First-principles data

Crystal  Space group  System  Functional  Remark  Result
HfSiO4  I41/amd  vacancy of Si, charge -2, spin 1, about C2 symmetry, nucleus: Si with 4 O at 1.62 to 1.63 Å, 3.73 Å from the atom with the most spin, mean of 2 alike  PBEsol on HSE06 geometries  this charge is never the stable one  net spin on the atom (in its Voronoi cell) 0.011 electrons
CH3 on Ru(0001) with preadsorbed ethylbenzene (1.3 molecules/nm²)  -  1.59 nm² cell, PhEt: ethylbenzene  rev-vdW-DF2  this method missed its lab check on clean surfaces  adsorption energy (negative if bound) -2.30 eV
gaseous MoF5(OH)  -  name: pentafluoro(hydroxo)molybdenum  binary-encounter-Bethe (BEB) theory on Hartree-Fock orbitals with an ωB97M-V threshold  not checked against measurements; Hartree-Fock's electronic state may differ from DFT's  total electron-impact ionization cross section at 200 eV 8.74 Å²; total electron-impact ionization cross section at 500 eV 5.93 Å²; total electron-impact ionization cross section at 1000 eV 3.82 Å²
isolated N⁰–Re⁰ atom pair  -  lowest state identified, spin-unrestricted SCF  scalar-relativistic CCSD(T)  unlike r2SCAN's  net number of unpaired spins (1.3 Å apart) 2; net number of unpaired spins (1.4 Å apart) 2; net number of unpaired spins (1.5 Å apart) 2
CHCC* → CCC* + H* on the Al-terminated Al3Ta(110) surface  -  -  harmonic transition-state theory on rev-vdW-DF2  this method missed its lab check on barriers  log10 of the forward rate constant in s⁻¹ (200 °C) -3.9; log10 of the forward rate constant in s⁻¹ (300 °C) -0.8; log10 of the forward rate constant in s⁻¹ (400 °C) 1.3; log10 of the backward rate constant in s⁻¹ (300 °C, per site at unit coverages) 2.1
F⁻ formation from CF3CF=CHF by gas-phase DEA with CF3CCHF as the neutral co-product  -  parent molecule: (Z)-1,2,3,3,3-pentafluoropropene  CCSD(T)//ωB97X-D3(BJ)  not checked against measurements  thermochemical threshold energy at 0 K 1.85 eV
AlOs  Pm-3m  interstitial carbon (C_i) diffusion  DFT-r2SCAN  not checked against measurements  migration barrier for diffusion in three dimensions (without zero-point energy) 1.80 eV; migration barrier for diffusion in three dimensions (with zero-point energy) 1.77 eV
AlRh  Pm-3m  Al_Rh-V_Rh pair  DFT-r2SCAN  this method missed its lab check on diffusion in compounds  effective formation energy (stoichiometric crystal at 300 °C) 3.71 eV